{"compound": "TiWC", "space_group": "Pmn21, no. 31", "method": "BEEF-vdW", "volume per atom [Å³ per atom]": 12.6}
{"compound": "Ga5N2As3", "space_group": "R3m", "system": "at 12 GPa", "method": "PBEsol+D3", "calculated bandgap energy [eV]": 0.00}
{"compound": "PbCd4Se5", "space_group": "Imm2, no. 44", "method": "DFT (LDA)", "volume per atom [Å³ per atom]": 29.2}
{"compound": "AgInCl3Br", "space_group": "P1", "method": "DFT-HSE06", "calculated minimum direct energy gap [eV]": 3.823}
{"compound": "ordered In0.25Ga0.5Al0.25P", "space_group": "P3m1, no. 156", "method": "DFT-r2SCAN", "volume per atom [Å³ per atom]": 21.6}
{"compound": "WZrS2Se2", "space_group": "P3m1, no. 156", "system": "+1.6% (0001) biaxial strain", "method": "optB88-vdW", "volume per atom [Å³ per atom]": 22.5}
{"compound": "Zr2RuSi2", "space_group": "Immm, no. 71", "method": "r2SCAN+SOC", "volume per atom [Å³ per atom]": 16.7}
{"compound": "ordered Si0.5Sn0.25Ge0.25", "space_group": "Cc, no. 9", "system": "+1% uniaxial strain parallel to [001]", "method": "HSEsol", "frequency of the lowest Γ-point optical mode (negative values denote imaginary frequencies) [cm-1]": 79.47}